Simulation summary

DFT-PBEsol predicts that CuRb₂P (Cmcm) has a mh* (harmonic average over directions) of 1.510 m0. SCAN predicts that GaInY₂C₂O₂ (P3m1) (periodic 1/1 multilayer) has a mh* (harmonic average over directions) of 0.564 m0. mBJ gives GaInP₂ (Cmmm) (periodic 1/1 multilayer) a mh* (harmonic average over directions) of 0.350 m0. GLLB-SC gives SiGeSe₂S₂ (P2₁) (periodic 2/2 multilayer) a mh* (harmonic average over directions) of 0.678 m0.